Computed values

When the gas-phase dissociative electron attachment e⁻ + MgCl(NHMe) → Mg(NHMe) + Cl⁻ is calculated with PBE0-D3(BJ)//ωB97X-D3(BJ) (remark: not checked against measurements), the 0 K thermochemical limit for the reaction is 1.18 eV.

When the gas-phase dissociative ionization e⁻ + CH3CO → CMe + O⁺ + 2 e⁻ (parent molecule: acetyl radical) is calculated with ωB97M-V//ωB97X-D3(BJ) (remark: not checked against measurements), the 0 K thermochemical limit for the reaction is 21.58 eV.

We ran ωB97M-V//ωB97X-D3(BJ) on the I⁻ + CHClI⁺ ion-pair channel of gas-phase CHClI2 under electron impact (remark: not checked against measurements) and found that its 0 K thermochemical limit for the reaction is 6.89 eV.

We ran PBE0-D3(BJ)//ωB97X-D3(BJ) on the gas-phase dissociative ionization e⁻ + AlMe2(NEtMe) → AlMe2⁺ + NEtMe + 2 e⁻ (remark: not checked against measurements) and found that its 0 K thermochemical limit for the reaction is 10.01 eV.

When the gas-phase dissociative ionization e⁻ + Rh(MeCp)(cod) → Rh(cod) + MeCp⁺ + 2 e⁻ (cod: 1,5-cyclooctadiene) is calculated with B2GP-PLYP-D3(BJ)//ωB97X-D3(BJ) (remark: not checked against measurements; a ground state's spin is unsure), the 0 K thermochemical limit for the reaction is 12.19 eV.

When the gas-phase dissociative ionization e⁻ + NC4H8 → C4H7N (SMILES C1=NCCC1) + H⁺ + 2 e⁻ (parent molecule: the neutral radical of the pyrrolidino ligand) is calculated with ωB97M-V//ωB97X-D3(BJ) (remark: not checked against measurements), the 0 K thermochemical limit for the reaction is 14.72 eV.

When the reaction MoHCl3(g) + e⁻ → MoCl3⁺(g) + H(g) + 2e⁻ is calculated with ωB97M-V//ωB97X-D3(BJ) (remark: not checked against measurements), the 0 K thermochemical limit for the reaction is 11.46 eV.

When dissociative ionization of gaseous Ir(NO) to Ir + NO⁺ + 2 e⁻ by electron impact is calculated with B2GP-PLYP-D3(BJ)//ωB97X-D3(BJ) (remark: not checked against measurements; includes a large, rough spin-orbit shift), the 0 K thermochemical limit for the reaction is 12.74 eV.

When gas-phase dissociative attachment (e + Sn(OH)2 → OH⁻ + Sn(OH)) is calculated with B2GP-PLYP-D3(BJ)//ωB97X-D3(BJ) (remark: not checked against measurements), the 0 K thermochemical limit for the reaction is 2.36 eV.

We ran r²SCAN-D4//ωB97X-D3(BJ) on the gas-phase ion-pair formation e⁻ + RhCp(CO)(PF3) → RhCp(CO)⁺ + PF3⁻ + e⁻ (remark: not checked against measurements) and found that its 0 K thermochemical limit for the reaction is 9.55 eV.

When the gas-phase dissociative ionization e⁻ + Te(SiMe3)Cl → TeCl⁺ + SiMe3 + 2 e⁻ is calculated with r²SCAN-D4//ωB97X-D3(BJ) (remark: not checked against measurements), the 0 K thermochemical limit for the reaction is 11.49 eV.

When the gas-phase ion-pair formation e⁻ + MoCpBr → MoBr⁺ + Cp⁻ + e⁻ is calculated with CCSD(T)//ωB97X-D3(BJ) (remark: not checked against measurements), the 0 K thermochemical limit for the reaction is 10.28 eV.

When the gas-phase dissociative ionization e⁻ + SiF(OMe)2 → SiF(OMe)⁺ + OCH3 + 2 e⁻ is calculated with CCSD(T)//ωB97X-D3(BJ) (remark: not checked against measurements), the 0 K thermochemical limit for the reaction is 12.37 eV.

When the gas-phase dissociative ionization e⁻ + SnMe2(OH)2 → SnMe2(OH) + OH⁺ + 2 e⁻ is calculated with CCSD(T)//ωB97X-D3(BJ) (remark: not checked against measurements), the 0 K thermochemical limit for the reaction is 17.08 eV.

When the I⁻ + SnCl2I⁺ ion-pair channel of gas-phase SnCl2I2 under electron impact is calculated with PBE0-D3(BJ)//ωB97X-D3(BJ) (remark: not checked against measurements), the 0 K thermochemical limit for the reaction is 7.68 eV.

We ran ωB97M-V//ωB97X-D3(BJ) on the gas-phase dissociative electron attachment e⁻ + PMe2(NEt2) → PMe2⁻ + NEt2 (remark: not checked against measurements) and found that its 0 K thermochemical limit for the reaction is 2.35 eV.